Calculated properties

Compound	Case	Method	Remark	Result
SiO₂/4H-SiC(1-100) stack	C atom (bonded to 3 Si at 1.78 to 1.79 Å; 3.4 Å from the defect's centre; 1.2 Å into the 4H-SiC from the interface) at interstitial C (charge -1; spin moment 1 μB; 1.2 Å into the amorphous SiO2 from the interface) in a stack	HSE06 ΔSCF	atoms' shifts narrowly missed their lab check; one small model of the interface; the mean of any spin-split line	core-level C 1s binding-energy shift (relative to the mean line inside the 4H-SiC without the defect) -2.36 eV
hydroxylated cubic bixbyite In₂O₃(111) (3.4 bridging OH/nm²)	C atom (in C5HF6O2; bonded to H and 2 C) of reacted hexafluoroacetylacetone (enol) (split into C5HF6O2 (on In) and H (on O)), coverage 0.56 per nm²	r2SCAN ΔSCF on r2SCAN+rVV10 geometries	not checked against measurements; other products may be lower	core-level C 1s binding-energy shift (relative to C bonded to H and 2 C in gaseous Hhfac) -2.41 eV; initial-state part of the C 1s shift (relative to C bonded to H and 2 C in gaseous Hhfac) -1.02 eV; final-state (screening) part of the C 1s shift (relative to C bonded to H and 2 C in gaseous Hhfac) -1.39 eV
gaseous trimethylindium (InMe3)	C atom (bonded to 3 H and In; one of 3 alike), isolated molecule	all-electron r2SCAN ΔSCF on r2SCAN+rVV10 geometries	its lab check passed, but lacked some of these elements	core-level C 1s binding-energy shift (relative to C bonded to 4 H in gaseous CH4) -1.50 eV
a-Si₂N₂O whose surface holds 1.7 NH₂, 3.4 OH and 3.4 NH per nm²	C atom (bonded to H and 2 C) of intact adsorbed hexafluoroacetylacetone (enol), coverage 0.85 per nm²	HSE06 ΔSCF on r2SCAN+rVV10 geometries	not checked against measurements; one small patch, and a learned potential made the glass; the surface is metastable, as it has a lower form; at best metastable, as a reacted form is lower	core-level C 1s binding-energy shift (relative to C bonded to H and 2 C in gaseous Hhfac) -2.09 eV
clean wurtzite ZnO(10-10)	C atom (in C2H6Al; bonded to 3 H and Al) of the adsorbed product of the step AlMe3 → AlMe2* + Me*, coverage 0.75 per nm²	r2SCAN ΔSCF on r2SCAN+rVV10 geometries	not checked against measurements; the product may have lower forms	core-level C 1s binding-energy shift (relative to C bonded to 3 H and Al in gaseous AlMe3) -0.80 eV; initial-state part of the C 1s shift (relative to C bonded to 3 H and Al in gaseous AlMe3) 0.36 eV; final-state (screening) part of the C 1s shift (relative to C bonded to 3 H and Al in gaseous AlMe3) -1.16 eV
(101)-oriented α-cristobalite SiO₂ with surface concentrations of 2.4 × 10¹⁴ OSi(CH3)3/cm² and 2.4 × 10¹⁴ OH/cm²	C atom (in a molecule with no bond to the surface; bonded to 3 H and O; C-O 1.41 Å) of intact adsorbed Hf(OMe)4, coverage 0.61 per nm²	HSE06 ΔSCF on r2SCAN+rVV10 geometries	not checked against measurements; one of several forms of this termination	core-level C 1s binding-energy shift (relative to C bonded to 3 H and O in gaseous Hf(OMe)4) -1.39 eV
H/Ru(0001) (1 ML, fcc hollow)	C atom (bonded to H and C, and to 2 Ru of the surface) of intact adsorbed C2H2, coverage 0.99 per nm²	RPBE ΔSCF on r2SCAN+rVV10 geometries	not checked against measurements; at best metastable, as a reacted form is lower; a bond of the surface opens	core-level C 1s binding-energy shift (relative to C bonded to H and C in gaseous C2H2, after adding the adsorbate-free surface's work function) -2.81 eV
Si₃N₄(0001) (β phase, NH₂: 6.0 nm⁻², NH: 6.0 nm⁻²)	C atom (in C6H18HfN3; bonded to 3 H and N; one of 2 alike) of the adsorbed product of the step N-Hf(NEtMe)3* + NH3 → N-Hf(NH2)(NEtMe)2* + HNEtMe (earlier: Hf(NEtMe)4 binds at N-H and loses NEtMe as HNEtMe), coverage 0.67 per nm²	r2SCAN ΔSCF on r2SCAN+rVV10 geometries	not checked against measurements; the product may have lower forms	core-level C 1s binding-energy shift (relative to C bonded to 3 H and N in gaseous Hf(NEtMe)4, a mean over 4 such atoms) -1.59 eV; initial-state part of the C 1s shift (relative to C bonded to 3 H and N in gaseous Hf(NEtMe)4, a mean over 4 such atoms) -0.92 eV; final-state (screening) part of the C 1s shift (relative to C bonded to 3 H and N in gaseous Hf(NEtMe)4, a mean over 4 such atoms) -0.67 eV